Simulation summary

| Formula | Space group | Case | Theory | Cell volume per atom [Å³/atom] |
|---|---|---|---|---|
| CaScAl6 | P4/mmm, no. 123 | - | GGA-PBEsol | 18.0 |
| SrAg2GeS2Se2 | P1 | -1% biaxial strain in the (010) plane | MACE-MPA-0 (machine-learned potential) | 24.3 |